[DFT (PBE)] PbCrO3 in Pm-3m (remark: not the ground state): DOS within ~0.2 eV of E_F = 0.592 states/eV per atom, spin polarisation of the electronic states near the Fermi level = 100 %, Hill shear modulus = 49.62 GPa, Young's modulus E in the Hill approximation = 136.2 GPa, second-order elastic constant C11 = 199.5 GPa, second-order elastic constant C12 = 167.2 GPa